Simulation summary

1. NbCoGe in Pnma, uniaxial strain ε = +2.25% along [001]: DFT-PBEsol calculated band gap 0.00 eV